First-principles data

crystal & symmetry & case & functional & distance from the Mo atom to its nearest neighbour, S (charge -2) [Å] & displacement of the Mo atom from the lattice site (charge -2) [Å] \\
\hline
Ge4SeS3 & P-1 & Mo on Ge's site, an ordered alloy, on the 2i site with 3 S neighbours at a mean 2.44 Å & HSE06 & 2.43 & 0.86 \\